Simulation summary

Task: estimate the r²SCAN+rVV10 result for a surface Cu atom (bonded to H and 9 Cu; level with the adsorbate-free surface's top heavy atom; one of 2 alike) beside reacted AlH3(NMe3) (split into C3H11AlN (on Cu) and H (on Cu)) on pristine Cu(111) (coverage = 1.14/nm2) (remark: other products may be lower).
Answer: internuclear distance of the copper-hydrogen bond 1.78 Å, shortest Cu–Cu bond length 2.48 Å and d_max(Cu–Cu) 2.59 Å